Simulation summary

r2SCAN0 run on Hf2ZrTiO8 (space group I-42m) finished: theoretical bandgap energy = 6.05 eV
DFT-PBEsol run on ordered AlSe0.5S0.5, freestanding sheet, on the lattice of Ga2SeS (remark: doubtful) finished: electron affinity χ = 3.92 eV
vdW-DF2 run on In3GaSe3S, sheet, +1.2% biaxial strain in its plane (remark: doubtful) finished: ionization energy = 5.96 eV
DFT (LDA) run on diamond cubic Si finished: bulk modulus K = 96 GPa; vs experiment: bulk modulus 97.9 GPa (298 K, adiabatic, Voigt-Reuss-Hill average)
GFN1-xTB (tight binding) run on ordered Sn0.2Si0.8C (space group P3m1), -0.75% biaxial strain in the (0001) plane finished: theoretical bandgap energy = 1.89 eV
DFT (r2SCAN) run on TaNb3C3 (space group R3m) finished: theoretical bandgap energy = 0.00 eV
MACE-MPA-0 (machine-learned potential) run on In2GaP3 (space group Imm2), +6.75% shear strain between [010] and [001] finished: lowest zone-centre optic mode frequency (negative when imaginary) = 73.17 1/cm
DFT-PBEsol run on KLaSn2O6 (space group P4/mmm), -2% uniaxial strain along [001] finished: m_e* = 0.21 m₀